First-principles data

| compound | space group | theory | remark | net magnetic moment [μB per atom] |
|---|---|---|---|---|
| K2Mg(O2)2 | I-42d | r2SCAN | - | 0.00 |
| CoZr₄As₆O₂₄ | Pc, No. 7 | r2SCAN+U | the magnetic order is undecided | 0.09 |
| CdY₄AgNa₃F₁₈ | P3, No. 143 | r2SCAN | - | 0.00 |
| Cs2InAlTe4 | C2 | r2SCAN+rVV10 | - | 0.00 |
| KPd4Se2Cl4 | P-42m | r2SCAN | - | 0.00 |
| TiPbO₃ | R3̄, No. 148 | r2SCAN | - | 0.00 |
| chalcopyrite InAgS₂ | - | PBE0 | - | 0.00 |
| LiB6C | Amm2 | r2SCAN | - | 0.00 |
| BaCu2TiS4 | P21/c | r2SCAN+rVV10 | - | 0.00 |
| palmierite-type Nb₂Ba₃O₈ | - | r2SCAN+rVV10 | - | 0.00 |
| Al₈Lu₃Tm | R3m, No. 160 | PBEsol | 4f moments left out | 0.00 |
| Sr3SnTe4 | R3m | r2SCAN+rVV10 | - | 0.00 |
| Ni₄ZrSc₂Si₄ | Immm, No. 71 | r2SCAN | - | 0.00 |
| MnNa₃O₄ | Pmn2₁, No. 31 | r2SCAN | the magnetic order is undecided | 0.25 |
| V₈NaS₁₀ | Pm, No. 6 | r2SCAN | the magnetic order is undecided | 0.05 |
| double perovskite TaGdCa₂O₆ | - | r2SCAN | the magnetic order is undecided | 0.70 |
| ordered PbSe₀.₅S₀.₅ | Amm2, No. 38 | r2SCAN+rVV10 | - | 0.00 |
| TaBe₂N₃ | Cmc2₁, No. 36 | r2SCAN | - | 0.00 |
| B₁₀O₉N₄ | Amm2, No. 38 | r2SCAN | - | 0.00 |
| Mg3FePt12 | P4/mmm | r2SCAN | the magnetic order is undecided | 0.00 |
| ScV2Al20 | Fd-3m | r2SCAN | - | 0.00 |
| AlTlAs₂ | P4̄m2, No. 115 | r2SCAN+rVV10 | - | 0.00 |
| wurtzite BeTe | P63mc | HSE06 | - | 0.00 |
| Ca2Al2Ge2Te | P3m1 | r2SCAN | - | 0.00 |